Computed values

1. TbBi in Fm-3m: r2SCAN + spin-orbit coupling (remark: The undoped crystal's own electrons and holes change the coefficient by 10 μV/K or more up to 10²¹ per cm³ at 300 K, up to 10²¹ at 600 K and up to 10²¹ at 900 K, and the second set's often at heavier doping and lower temperature too. Those values, of which some even have their sign reversed, hang on the overlap, and on giving electrons and holes the same relaxation time. r2SCAN can close a real gap. In the DFT code and without spin-orbit coupling, HSE06 gives these bands no gap) Seebeck coefficient S of the undoped material at 300 K -7 uV/K, Seebeck coefficient S of the undoped material at 600 K -13 uV/K, Seebeck coefficient S of the undoped material at 900 K -18 uV/K
2. spinel Y₂CdS₄ in Fd3̄m, calculated at 300 K: r2SCAN+rVV10 50% thermal conductivity accumulation frequency at 100 nm grain size 53 cm^-1, 90% thermal conductivity accumulation frequency at 100 nm grain size 151 cm^-1